Calculated properties

RPBE predicts that La2ScTiO6 (space group P4/mmm, tetragonal) (remark: doubtful) has a net magnetization of 0.06 μB/atom.
PBE+D3 predicts that BiBPAs (space group R3m, rhombohedral) has a density of states at the Fermi level of 0.360 states/eV per atom.